Calculated properties

compound & space group & functional & result \\
\hline
RbLaCdTe$_{3}$ & Cmcm & DFT-HSE06 & computed band gap 2.4 eV \\
RbZn$_{4}$AsP$_{2}$ & P4/mmm & r2SCAN+rVV10 & computed band gap 0.6 eV \\
Be11C4N2 & R-3m & diffusion Monte Carlo on cohesion (with LDA's fixed nodes, against r2SCAN+rVV10) & DMC correction to the cohesive energy -0.38 eV atom⁻¹ \\
IrO$_{2}$F$_{2}$ & I4$_{1}$md & DFT-r2SCAN & magnetic moment 0.0 μB/atom \\